Cs2CoClF5 in I4mm, #107 | WC (remark: doubtful: it includes the strain energy of another functional's geometry) | ΔE_mix vs. Fm-3m Cs2CoF6 and Fm-3m Cs2CoCl6 31.17 meV per atom